Simulation summary

When C13H15NO5 (space group P-1, no. 2) is calculated with r²SCAN+rVV10, the mean Bader basin volume (C) is 9.2 Å³, the mean Bader basin volume (H) is 5.5 Å³, the mean Bader basin volume (O) is 16.0 Å³ and the mean Bader basin volume (N) is 10.8 Å³. When YIrCuGe2 (space group I-4m2, no. 119) is calculated with r2SCAN meta-GGA, the mean Bader basin volume (Y) is 15.5 Å³, the mean Bader basin volume (Ir) is 22.3 Å³, the mean Bader basin volume (Cu) is 13.2 Å³ and the mean Bader basin volume (Ge) is 17.7 Å³.